Computed values

[hybrid DFT (HSE06)] Mo2NiGa in F-43m, with the lattice vectors of Fe2NiGa: lowest zone-center optical phonon frequency (negative if imaginary) = 243.1 1/cm